## cubic Ta (Im-3m), Cd diffusing by the vacancy mechanism, replacing tantalum, with a tantalum-site vacancy as its partner
r2SCAN results
Bader charge of Cd in the lowest-energy configuration: -0.85 e
magnetic moment of Cd in the lowest-energy state: 0 Bohr magnetons
defect relaxation volume in the ground state: -5.8 Å3
shortest Cd-Ta distance in the lowest-energy state: 2.93 angstrom